Simulation summary

SevenNet-0 (machine-learned potential) predicts that SrMgO4 [P21/c] has a formation enthalpy of -1.72 eV per atom.
GGA-PBEsol predicts that ordered LiFeP0.5As0.5 [P4mm] has a volume per atom of 13.7 Å3/atom.